Computed values

[DFT (PBEsol)] Pb6S2SeTe3 [C2/m, monoclinic]: formation enthalpy = -0.44 eV atom⁻¹
[DFT-LDA] B2S2O9 [C2, monoclinic], at 3 GPa: calculated lowest direct bandgap = 7.585 eV